Simulation summary

SmMg2H7 in P4_12_12, No. 92 was studied in DFT (r2SCAN), where its energy offset between the first and second valence bands equals 0.00 eV. C12H12N2O5S in P-1 was studied in r2SCAN+rVV10, where its energy offset between the first and second valence bands equals 0.07 eV. K4Ti2(PO4)F9 in P2_1/c, No. 14 was studied in DFT (r2SCAN), where its energy offset between the first and second valence bands equals 0.00 eV. Within DFT (r2SCAN), Ba2Zn2SbAsF2 in P4mm is found to have an energy offset between the first and second valence bands of 0.00 eV.